a free-standing (100) film of 6 cation layers cut from antipolar orthorhombic (Pbca) HfO2, indexed on a 10.0 × 5.2 × 5.0 Å cell, with 2 HCl taken up on each face per 26 Å² cell
functional: r2SCAN+rVV10
remark: not checked against measurements; sensitive to the arrangement of H
magnitude of the vacuum potential step across the slab: 0.00 eV
change in ionization potential relative to the bare film (from the bulk VBM, averaged over both surfaces): 0.90 eV

a free-standing (100) film of 8 cation layers cut from tetragonal (P42/nmc) ZrO2, indexed on a 3.6 × 3.6 × 5.2 Å cell, with 4 H2O taken up on each face per 37 Å² cell
functional: PBEsol on r2SCAN+rVV10 geometries
remark: not checked against measurements; some molecules are loosely bound and turn easily; sensitive to the arrangement of H
magnitude of the vacuum potential step across the slab: 0.01 eV

6-cation-layer α-Al2O3(11-20) slab (corundum, R-3c) in vacuum, indexed on a 4.8 × 4.8 × 13.0 Å cell, with 2 H2O taken up on each face per 36 Å² cell
functional: r2SCAN+rVV10
remark: not checked against measurements; sensitive to the arrangement of H
magnitude of the vacuum potential step across the slab: 0.00 eV
change in ionization potential relative to the bare film (from the bulk VBM, averaged over both surfaces): -2.33 eV

isolated AlN(10-10) slab of 6 cation planes built from the P6_3mc wurtzite phase, 2×1 cell, with 1 H2O taken up on each face per 31 Å² cell
functional: r2SCAN+rVV10
remark: not checked against measurements; sensitive to the arrangement of H
magnitude of the vacuum potential step across the slab: 0.00 eV
change in ionization potential relative to the bare film (from the bulk VBM, averaged over both surfaces): -1.50 eV

isolated ZnO(10-10) slab of 6 cation planes built from the P6_3mc wurtzite phase, 2×1 cell, with 2 H2O taken up on each face per 34 Å² cell
functional: r2SCAN+rVV10
remark: not checked against measurements; sensitive to the arrangement of H
magnitude of the vacuum potential step across the slab: 0.00 eV
change in ionization potential relative to the bare film (from the bulk VBM, averaged over both surfaces): -0.49 eV

a free-standing (101) film of 6 cation layers cut from rutile (P42/mnm) GeO2, 2×1 cell, with 1 H2O taken up on each face per 46 Å² cell
functional: r2SCAN on r2SCAN+rVV10 geometries
remark: not checked against measurements; sensitive to the arrangement of H
magnitude of the vacuum potential step across the slab: 0.00 eV

suspended 6-cation-layer-thick TiO2 membrane cut parallel to the (112) plane of anatase (I41/amd), with 1 HF taken up on each face per 29 Å² cell
functional: PBEsol on r2SCAN+rVV10 geometries
remark: not checked against measurements; sensitive to the arrangement of H
magnitude of the vacuum potential step across the slab: 0.01 eV

free-standing Hf0.5Zr0.5O2 slab (parent phase: monoclinic P21/c, orientation: (-111), cation layers: 5), Hf and Zr in alternate planes, with 4 × (O replaced by NH) on each face per 44 Å² cell
functional: PBEsol on r2SCAN+rVV10 geometries
remark: not checked against measurements; sensitive to the arrangement of H
magnitude of the vacuum potential step across the slab: 0.39 eV